Simulation summary

When NpAl<sub>2</sub> (Fd-3m) is calculated with TASK (remark: doubtful: the cells may be in different spin or electronic states, so their differences needn't come from the stated change), the density of states within about 0.4 eV of the Fermi level is 1.589 states/eV per atom, the spin polarisation near the Fermi level is 79.77 % and the largest spin moment on one atom is 4.228 μB. In experiments on it, the ordered moment is 1.5 μB (cubic Laves phase (MgCu2 type), for Np, neutron diffraction or Mössbauer).
When HfSn<sub>4</sub>SSe<sub>9</sub> (Cm) is calculated with r²SCAN+D3(BJ), the mean electron effective mass is 0.61 electron masses.
When a WFeIr<sub>2</sub>(100) slab (I4/mmm) (7.7 Å slab) is calculated with mBEEF, the density of states within about 0.2 eV of the Fermi level is 1.000 states/eV per atom, the spin polarisation near the Fermi level is -10.75 % and the largest spin moment on one atom is 2.972 μB.
We ran r2SCAN on the (001) surface of Sc5Sb4Te (I4/m) (8.7 Å film) and found that its work function is 3.8 eV.
We ran BEEF-vdW on Pb substituting for Ge (next to 2 Ge, 4 Mo and 5 Ti) in Ti4Mo2Ge5 (C2/c) (1 in 20) and found that its density of states within about 0.4 eV of the Fermi level is 0.658 states/eV per atom.
We ran PBEsol on a neutral Cu vacancy in LaRhCuZn (R3m) (32-atom cell) and found that its density of states within about 0.4 eV of the Fermi level is 0.496 states/eV per atom.
When Mo<sub>5</sub>Ir<sub>4</sub>Rh (P4/mmm) is calculated with PET-OMAD-S (machine-learned potential), the bulk modulus is 291 GPa.
When RbLiTeCl<sub>6</sub> (P312) is calculated with HSE06, the lattice constant a is 6.698 Å, the lattice constant c is 7.371 Å, the density is 2.509 g/cm³, the mean distance to the nearest neighbour is 2.640 Å and the shortest distance between two atoms is 2.547 Å.
We ran r2SCAN on LaCu3P2 (C2/m) and found that its volume is 16 Å³ per atom.
When Cr on the W site in TiWCo<sub>3</sub>Al<sub>3</sub> (P-4m2) (1 out of 4) is calculated with PBEsol, the density of states within about 0.4 eV of the Fermi level is 1.038 states/eV per atom, the spin polarisation near the Fermi level is 2.26 %, the net spin moment of the cell is 4.961 μB and the largest spin moment on one atom is 2.167 μB.
We ran HISS on an Ir<sub>2</sub>AuZn<sub>3</sub>(110) slab (P4/mmm) (6.5 Å slab) and found that its calculated band gap is 0.0 eV.
We ran HSE06 on CdHg<sub>2</sub>S<sub>2</sub>Se (Cmc2<sub>1</sub>) and found that its volume is 27 Å³ per atom.
We ran AK13 on KRbLi<sub>2</sub>Te<sub>2</sub> (P4mm) (remark: doubtful) and found that its mean electron effective mass is 0.75 electron masses.
We ran vdW-DF-cx on a CoSeS(001) slab (P2<sub>1</sub>3) (5.6 Å slab) and found that its electron affinity is 4.5 eV.
We ran PBEsol on Ti<sub>4</sub>NiAl<sub>7</sub> (Immm) and found that its formation energy is -0.5 eV per atom.
When a sheet of TlNbOBr4 (C2) (2 layers) is calculated with r²SCAN+rVV10, the ionization potential is 6.9 eV.
We ran PBEsol on Ta<sub>2</sub>Mo<sub>3</sub> (P4/mmm) and found that its elastic constant C33 is 435.8 GPa, its elastic constant C44 is 83.60 GPa, its Poisson's ratio (Hill average) is 0.321, its longitudinal speed of sound in a polycrystal is 5.410 km/s, its transverse speed of sound in a polycrystal is 2.776 km/s and its elastic Debye temperature is 366.3 K.
When the (010) surface of Na2CN2 (C2/m) (14.8 Å film) is calculated with N12 (remark: doubtful: it includes the strain energy of another functional's geometry), the surface energy is 0.3 J/m².
We ran EV93 on La<sub>2</sub>Cu<sub>2</sub>Ga (Immm) and found that its calculated band gap is 0.0 eV.
When a TaNbC<sub>2</sub>(100) slab (P4/nmm) (9.4 Å slab) is calculated with HSE06, the calculated band gap is 0.0 eV.
We ran r2SCAN on a Pt<sub>2</sub>AgCu<sub>4</sub>(11-20) slab (R3m) (4.0 Å slab) and found that its work function is 4.7 eV.
We ran r²SCAN+rVV10 on a La<sub>2</sub>Ni<sub>3</sub>Ge(11-20) slab (P-6m2) (4.1 Å slab) and found that its work function is 3.7 eV.
When Ge2TiSiO8 (Pmmm) is calculated with HSE06, the mean distance from Ti to its 6 nearest neighbours is 1.926 Å.
When Rb<sub>2</sub>CdFCl<sub>3</sub> (Immm) is calculated with PBEsol, the formation energy is -1.9 eV per atom.